gas-phase reaction BiCl3 + HF → BiFCl2 + HCl by ωB97M-V//PBE0-D3(BJ) (remark: not checked against measurements) → reaction enthalpy at 298 K 27.6 kJ/mol, Gibbs energy of reaction at 298 K and 1 bar 24 kJ/mol, Gibbs energy of reaction at 500 K and 1 bar 21 kJ/mol, Gibbs energy of reaction at 700 K and 1 bar 18 kJ/mol
gas-phase reaction cyclo[C(CH2CH3)(SiI3)CHCHCHCH] → cyclo[CHCHCHCHCI(CH2CH3)] + SiI2 by r2SCAN+rVV10//PBE0-D3(BJ) (remark: not checked against measurements) → reaction enthalpy at 298 K 278.8 kJ/mol
gas-phase reaction CH2CCHC(CH2)OH → CH2CCHCCH + H2O by RPBE//PBE0-D3(BJ) (remark: not checked against measurements) → reaction enthalpy at 298 K 115.5 kJ/mol
the gas-phase ligand exchange WCl5 + SiH2I2 → WCl4I + SiH2ClI by PBE0-D3(BJ)//ωB97X-D3(BJ) (remark: not checked against measurements; strong spin-orbit coupling is left out) → reaction enthalpy at 298 K -16.2 kJ/mol
the gas-phase ligand exchange TaF5 + SiCl4 → TaClF4 + SiCl3F by ωB97M-V//ωB97X-D3(BJ) (remark: not checked against measurements) → reaction enthalpy at 298 K -19.7 kJ/mol, Gibbs energy of reaction at 100 °C and 1 bar -26.8 kJ/mol, Gibbs energy of reaction at 200 °C and 1 bar -28.6 kJ/mol, Gibbs energy of reaction at 300 °C and 1 bar -30.4 kJ/mol, Gibbs energy of reaction at 400 °C and 1 bar -32.2 kJ/mol
gas-phase reaction CH2CCHCCH → CHCCHCCH + H by optB88-vdW//PBE0-D3(BJ) (remark: not checked against measurements) → reaction enthalpy at 298 K 350.8 kJ/mol
gas-phase reaction Mo(PhEt)2 → Mo(cyclo[C(CH2)CHCHCHCHCH])(PhEt) + CH3, PhEt: ethylbenzene by r2SCAN-D4//PBE0-D3(BJ) (remark: not checked against measurements) → reaction enthalpy at 298 K 280.5 kJ/mol
the gas-phase reaction Ge(NMe2)4 + H2S → Ge(NMe2)3(SH) + HNMe2 by r2SCAN-D4//PBE0-D3(BJ) (remark: not checked against measurements) → reaction enthalpy at 298 K -36.7 kJ/mol
gas-phase reaction Sc(Me-amd)Cp2 → Sc(Me-amd)Cp + Cp, Me-amd: N,N'-dimethylacetamidinate by r2SCAN+rVV10//PBE0-D3(BJ) (remark: not checked against measurements) → reaction enthalpy at 298 K 394.7 kJ/mol
gas-phase reaction Hf(CH3)2Cp2 + cyclo[OSiH2OSiH2OSiH2] → Hf(OSiH2OSiH2OSiH2CH3)(CH3)Cp2, second reactant: a molecular model of a siloxane ring of three Si; surface modeled: silica by r2SCAN-D4//ωB97X-D3(BJ) (remark: not checked against measurements) → reaction enthalpy at 298 K -108.7 kJ/mol
the gas-phase reaction MoO2F2 → MoO2F + F by optB88-vdW//PBE0-D3(BJ) → reaction enthalpy at 298 K 580.7 kJ/mol
gas-phase reaction SiH3(tBu) → SiH2 + isobutane by r2SCAN-D4//PBE0-D3(BJ) → reaction enthalpy at 298 K 233.5 kJ/mol